Computed values

formula, space group, system, functional, remark, result
molybdenum monocarbide, P-6m2, "Rh diffusion via vacancies, on C's site, paired with a vacancy of C", r2SCAN, -, Bader charge of Rh (at the transition state) -0.38 e; magnetic moment of Rh (at the transition state) 0 μB; relaxation volume (at the transition state) 14.4 Å³; shortest Rh-C distance (at the transition state) 2.11 Å; shortest Rh-Mo distance (at the transition state) 2.24 Å
bare Rh(111) surface, -, "surface Rh atom (bonded to 9 Rh, and to N of the adsorbate; 0.1 Å above the adsorbate-free surface's top heavy atom) beside intact adsorbed HNEt2, coverage 1.01 per nm²", r²SCAN on r²SCAN+rVV10 geometries, -, "Bader charge of Rh (ground state) 0.11 e; Bader charge of Rh (with the core hole, counting its charge) -0.02 e"
titanium disilicide, Cmcm, "Rh substituting for Si (RhSi), the lowest of the inequivalent sites", r2SCAN, -, Bader charge of Rh -1.09 e; magnetic moment of Rh 0 μB; relaxation volume 1.4 Å³; shortest Rh-Si distance 2.45 Å; shortest Rh-Ti distance 2.66 Å
additional rhodium atom in the amorphous La2Si2O7 matrix, -, "charge +1, mean over cells", r2SCAN, a learned potential made the glass, Bader charge of Rh (at the transition state of migration) 0.56 e; net spin moment (at the transition state of migration) 0.0 μB; distance from Rh to its nearest atom (at the transition state of migration) 2.02 Å; strain energy of the glass (at the transition state of migration) 2.45 eV